DFT results

r²SCAN on HSE06 geometries gives the As-Sc pair (AsSi–ScSi) in 4H-SiC (4H polytype, charge +1, spin 1/2, on the hexagonal site of Si and the quasi-cubic site of Si, about Cs symmetry, nucleus: Si with 4 C at 1.86 to 1.90 Å, 1.88 Å from the atom with the most spin) (remark: the isotropic part lacks core polarization) an A_iso(²⁹Si) of 25.9 MHz and a silicon-29 dipolar hyperfine coupling constant (A∥ − A_iso)/2 of 0.41 MHz.
HSE06 hybrid DFT gives interstitial H in ZnTe (F-43m) (net spin 1 μB at charge 0 and 0 μB at charge -1) (remark: one charge is never the lowest (negative U); one vibration describes it poorly; such barriers missed their lab check, and real ones can be far lower) a classical electron capture barrier at charge 0 from the configuration coordinate diagram of 0.10 eV.
HSE06 on r²SCAN geometries gives a Zn atom (bonded to 4 O; 2.67 Å from the defect) at interstitial H (charge -1; as H on metal; nearest metals Zn at 1.6 Å, In at 2.0 Å, Zn at 2.4 Å, Zn at 2.7 Å and Zn at 3.1 Å) in amorphous In-Zn-O with In:Zn = 1:1 (remark: such values missed their lab check; a learned potential made the glass; usually not the lowest form at this charge; includes a lasting rearrangement of the glass) a nuclear quadrupole coupling constant C_Q of ⁶⁷Zn of 19.1 MHz.
optB88-vdW//rev-vdW-DF2 gives the reaction Al(C2H5)(dmap)* → Al(dmap)* + C2H5* on Al/Cu-terminated η2-CuAl(001) (axes b < c < a) (dmap: 1-dimethylamino-2-propoxide) (remark: the same calculation in rev-vdW-DF2 missed its lab check) an activation energy from the adsorbed reactant of 0.85 eV.
HSE06 on r²SCAN geometries gives c-BN:Be (F-43m) with Be_B on 3.12% of B sites, 2.7×10²¹ cm⁻³ (periodic charge-neutral doping, pristine r2SCAN lattice constants, SOC not included) (remark: not checked against measurements) a valence band maximum relative to the Fermi level of 0.314 eV and a Fermi level position below the conduction band minimum of 5.993 eV.
HSE06-D3(BJ)//r²SCAN+rVV10 predicts that the reaction Zr(tfac)2* + F* + Htfac(g) → Zr(tfac)3* + HF(g) (tfac = trifluoroacetylacetonate) at a top Zr atom (originally bonded to 6 F) on ZrF₄ (β polymorph), (100) surface (cell area 1.54 nm²) (remark: not checked against measurements; a state may be metastable; crowded by its periodic images) has a ΔE_uptake of the ligand of 0.29 eV.
HSE06 on r²SCAN geometries predicts that an O atom (bonded to 2 Ga and 1 Zn; 2.67 Å from the defect) at an O vacancy (charge +2; the missing O was bonded to 2 Ga and 1 Zn; nearest metals Ga at 2.5 Å, Zn at 2.7 Å, Ga at 2.7 Å, Ga at 2.9 Å and Ga at 3.1 Å) in a-In–Ga–Zn–O with cation ratio In:Ga:Zn = 1:2:1 (remark: such values missed their lab check; a learned potential made the glass) has a ¹⁷O QCC (C_Q) of 6.00 MHz.
r2SCAN meta-GGA gives MoSi2 (P6222) (C40 structure, in shear on (0001) along [-12-10], other stresses relaxed) (remark: treated as a metal, though r2SCAN gives it a small gap) a ΔV/V0 at shear strain γ = 24.5% of 3.8 %.